First-principles data

| compound | space group | method | E_f [eV/atom] |
|---|---|---|---|
| Cs16ClF15 | Fm-3m | r2SCAN meta-GGA | -2.74 |
| LaScO3 | R-3c | HSE06 hybrid DFT | -3.65 |
| Sr8Y3Cu8FeNb4O32 | Imm2 | r²SCAN+U | -2.58 |
| Sc4RhIn3 | Im-3m | r2SCAN meta-GGA | -0.59 |
| triclinic Ca8In3 | P-1, No. 2 | r2SCAN meta-GGA | -0.42 |
| 1T-HfS2 | - | vdW-DF3-opt2 | -1.64 |
| hexagonal SnTi35 | P-6m2, No. 187 | r2SCAN meta-GGA | -0.01 |
| orthorhombic MgMo3O12Zr | Pna21, No. 33 | r2SCAN meta-GGA | -2.52 |
| UTaC2 | R-3m | DFT (PBEsol) | -0.52 |
| rhombohedral NTi6 | R-3, No. 148 | r2SCAN meta-GGA | -0.61 |
| Mg8CrPd40Sb7 | I4/mmm | r2SCAN meta-GGA | -0.46 |
| triclinic Al8Be8N24RuSi7 | P1, No. 1 | r2SCAN meta-GGA | -1.31 |